Compound  Space group  Method  Calculated bandgap [eV]
Li$_{2}$MgN$_{2}$Zn  R3m, rhombohedral  DSH  3.1